Simulation summary

Crystal & Symmetry & experiment & Method & Result \\
\hline
Dy$_2$Ti$_3$O$_9$ & #62 & - & r2SCAN meta-GGA & static dielectric constant ε$_0$ 66 \\
LaRu$_2$Si$_2$ & #139 & band gap 0 eV (ThCr2Si2 type, a metal, no gap) & r2SCAN meta-GGA & computed band gap E$_g$ 0.0 eV \\
Rb$_2$NaBiCl$_6$ & #148 & - & r2SCAN+rVV10 & magnetic moment 0.0 μB/atom \\
LaLuW$_2$N$_6$ & #7 & - & HSE06 hybrid DFT & computed direct gap E$_g$^dir 1.80 eV; computed band gap including spin-orbit coupling 1.80 eV \\
In$_3$Sb$_2$Te$_3$ & #166 & - & r2SCAN+rVV10, for the best-conducting or the mean polarisation & energy of the first plasmon for the polarisation of highest conductivity or averaged over polarisations 15.05 eV \\
RaCO$_3$ & #59 & - & r2SCAN meta-GGA & calculated density 6.64 g/cm^3; signed distance to the hull of all other phases (positive above) 34 meV per atom; cohesive energy 5.87 eV atom⁻¹ \\
BiMoSbO$_6$ & #29 & - & r2SCAN, of the electrons alone, at long wavelengths & refractive index 2.358; Δn 0.125 \\
Li$_2$MgF$_4$ & #91 & - & r2SCAN meta-GGA & computed direct gap E$_g$^dir 8.72 eV \\
SrMg$_2$Zn$_2$ & #139 & - & r2SCAN meta-GGA & electrical resistivity at 300 K 10 μΩ·cm \\
cubic double perovskite Sr2CdWO6 & - & - & HSE06 hybrid DFT & computed band gap E$_g$ 4.5 eV \\
GaAsO$_4$ & #109 & - & HSE06 hybrid DFT & computed band gap E$_g$ 2.5 eV \\
SrPtO$_3$ & #63 & - & r2SCAN meta-GGA & volume 12 A^3/atom \\
NaGe & P4/mmm & - & r2SCAN meta-GGA & minimum plasma frequency over polarization directions 4.39 eV; solar absorptance of a flat surface 22 %; plasmonic figure of merit −ε′/ε″ at 633 nm 6.68; reflectance at 633 nm 66 %; light transmittance τ$_v$ of a layer of thickness 10 nm under daylight illumination 57 %; reflectance difference between polarizations at 633 nm 86 points \\
Na$_{11}$Ni$_4$Ga$_2$Al & #115 & - & r2SCAN+rVV10 & volume 27 A^3/atom \\
Li3ScBr6 & C2/m & - & r2SCAN meta-GGA & calculated density 3.61 g/cm^3; signed distance to the hull of all other phases (positive above) 8 meV per atom; cohesive energy 3.50 eV atom⁻¹ \\
PbHSeBr & C2/m & - & r2SCAN meta-GGA & average electron effective mass 0.56 m_e \\